[r²SCAN] zinc-blende SiGe, (Va_{Ge}–O_{i}) defect complex, ordered alloy, lowest-energy configuration for each charge state (remark: not checked against measurements): relaxation volume in charge state 0 = -15.8 Å3, (dE_f/dε_∥)_min over orientations, (001) biaxial strain, tension positive, q = 0 = 6 meV/%, largest (most positive or least negative) strain derivative of the formation energy among defect orientations, (001) biaxial tension, q = 0 = 312 meV/%, strain sensitivity of the defect formation energy under [110] uniaxial tensile stress, signed minimum over orientations (q = 0) = 3 meV/%, dE_f/dε for uniaxial stress ∥ [110] (ε > 0 in tension, q = 0, max. over orientations) = 153 meV/%
[DD-r2SCAN] theta-Al2O3, (Si_{Al}–Va_{O}) defect complex, energetically preferred configuration in each charge state (remark: not checked against measurements): relaxation volume at charge +1, Fermi level at the top of the valence band = -3.2 Å3, relaxation volume in charge state +1 with the Fermi level at the conduction band minimum = 4.1 Å3, gradient of formation energy against tensile biaxial strain, (001) plane, charge +1, p-type limit (EF at VBM) = 70 meV/%, dE^f/dε under [100] uniaxial tension, charge state +1, EF = EV = -56 meV/%
[DD-r2SCAN] C (Fd-3m), O_{i}, energetically preferred configuration in each charge state: relaxation volume in charge state 0 = 9.8 Å3, (dE_f/dε_∥)_min over orientations, (001) biaxial strain, tension positive, q = 0 = -511 meV/%, largest (most positive or least negative) strain derivative of the formation energy among defect orientations, (001) biaxial tension, q = 0 = -509 meV/%, strain sensitivity of the defect formation energy under [110] uniaxial tensile stress, signed minimum over orientations (q = 0) = -462 meV/%, dE_f/dε for uniaxial stress ∥ [110] (ε > 0 in tension, q = 0, max. over orientations) = -44 meV/%
[DD-r2SCAN] β-Si3N4, (B_{Si}–P_{Si}) defect complex, energetically preferred configuration in each charge state (remark: the pair may not be bound; not checked against measurements): relaxation volume at charge -2, Fermi level at the top of the valence band = -4.6 Å3, relaxation volume in charge state -2 with the Fermi level at the conduction band minimum = -9.1 Å3, gradient of formation energy against tensile biaxial strain, (001) plane, charge -2, p-type limit (EF at VBM) = 11 meV/%, strain derivative of the defect formation energy for uniaxial stress along [100] (tensile strain positive), charge state -2, EF at the VBM, minimum over defect orientations = -23 meV/%, max. dE_f/dε over orientations (uniaxial stress ∥ [100], tensile ε > 0, q = -2, EF = E_VBM) = 29 meV/%